{"formula": "SnBaS3", "sg": "Pnma, no. 62", "xc": "r2SCAN+SOC", "remark": "The undoped crystal's own electrons and holes change the coefficient by 10 μV/K or more up to 10¹⁸ per cm³ at 900 K, and the second set's often at heavier doping and lower temperature too. Those values hang on the gap, and on giving electrons and holes the same relaxation time. r2SCAN usually makes a gap too narrow. HSE06 gives these bands a gap of 1.68 eV", "ni at 600 K [per cm³]": 2.6e+15, "ni at 900 K [per cm³]": 2.1e+17}